compound & symmetry & case & theory & remark & result \\
\hline
tetragonal Au4Ag5 & I4/mmm & - & PBEsol & - & E_form 0.0 eV/atom \\
trigonal LaScNi2Sn2 & P-3m1 & As(Sn) defect, x_As = 12.5% & r2SCAN & - & electronic density of states near the Fermi level (within about 0.4 eV) 0.497 states/eV per atom \\
tetragonal LiAgCl2 & P-4m2 & Te(Cl) defect, sublattice concentration 1/16 & WC & - & cell spin magnetic moment 1 Bohr magnetons; largest atomic spin magnetic moment 0.558 Bohr magnetons \\
monoclinic YPd2Au8 (100) surface & C2/m & 14.4 Å slab & r2SCAN & - & average distance from each atom to its closest neighbor 2.790 Å; film thickness t from the outermost nuclear positions 13.18 Å; closest atom–atom distance 2.643 Å \\
MgPt4Pd4 & I4/mmm & - & HSE06 & - & E_form -0.3 eV/atom \\
orthorhombic SiP2 & Pnma & two-dimensional crystal, 1 monolayer & rVV10 & - & energy of cleavage 0.4 J m-2 \\
cubic Ta2CrFe & Fm-3m & - & HSE06 & - & electronic density of states near the Fermi level (within about 0.4 eV) 0.184 states/eV per atom \\
cubic antiperovskite Rb3AuO & - & H(i)^× defect, 40 atoms/cell & PBEsol & - & calculated energy gap between occupied and unoccupied states 0.000 eV \\
Ta8Rh & - & slab cut parallel to the (110) plane, film thickness ~14 Å & HSE06 & - & calculated E_gap 0.0 eV \\
monoclinic Sc6SeS5 (010) surface & C2/m & 16.5 Å slab & PBEsol & - & electron work function 3.0 eV \\
orthorhombic SrV3O7 & Pmmn & P(O) defect (2-fold site), sublattice concentration 1/28 & HSE06 & - & unit-cell parameter a 5.278 Å; unit-cell edge length b 10.39 Å; lattice parameter c 5.728 Å; mean distance between the dopant and the closest atom 2.012 Å; change in average atomic volume 2.081 % \\
monoclinic ZrPd6Au2 & C2/m & - & PBEsol & - & bulk modulus B 192 GPa \\
half-Heusler ZrNiGe & F-43m & - & HSE06 & - & shear modulus (VRH average) 90.83 GPa; modulus of elasticity (Hill average) 227.2 GPa; elastic modulus C11 270.8 GPa; elastic modulus C12 92.69 GPa; elastic modulus C44 92.04 GPa; Poisson's ratio (Hill) 0.251 \\
Co4NiAl3 & R3m & (11-20) surface, 6.5 Å film & r2SCAN & - & net magnetization 1.0 μ_B/atom \\
monoclinic RbNbOBr4 & C2 & Ba(Rb) defect, sublattice concentration 1/4 & r²SCAN+D3(BJ) & - & cell spin magnetic moment 1 Bohr magnetons; largest atomic spin magnetic moment 0.228 Bohr magnetons \\
rhombohedral Ti3AlC & R-3m & Se(C) defect, sublattice concentration 1/7 & SG4 & doubtful: it includes the strain energy of another functional's geometry & substitution energy E_sub 2.8 eV \\
tetragonal BaPdP (100) surface & I41md & 6.6 Å slab & PBEsol & - & electronic density of states near the Fermi level (within about 0.2 eV) 0.867 states/eV per atom \\
tetragonal RhPdCu6 & P4/mmm & Rh(Pd)^× defect, 32 atoms/cell & r2SCAN & - & electronic density of states near the Fermi level (within about 0.4 eV) 0.689 states/eV per atom \\
orthorhombic Li4CuNBr2 & Immm & Te(Br) defect, sublattice concentration 1/10 & HLE16 & - & calculated largest energy gap near the Fermi level 2.390 eV; calculated energy gap between occupied and unoccupied states 0.000 eV \\
monoclinic Nb3MoWAl & Cm & - & HSE06 & - & electronic density of states near the Fermi level (within about 0.4 eV) 0.620 states/eV per atom; mixing energy relative to Mo4WAl and Nb4WAl in the C2/m structure 0.086 meV per atom \\
cubic Ni2CuSb (110) surface & Fm-3m & 6.3 Å slab & MS-B86bl & - & electronic density of states near the Fermi level (within about 0.2 eV) 0.598 states/eV per atom \\
tetragonal Pt5GaP & P4/mmm & Ag(Ga) defect, sublattice concentration 1/4 & r2SCAN & - & substitution energy E_sub 1.7 eV \\
monoclinic CoPtSi2 & P21 & - & MACE-MPA-0 (machine-learned potential) & without LO-TO splitting & top zone-centre optical mode 341 cm^-1 \\
monoclinic CaSb2O4 & C2/m & Li(i)^× defect, supercell size: 28 atoms, reference: pure elements & SevenNet-l3i5+D3(BJ) (machine-learned potential) & - & E_form -1.1 eV \\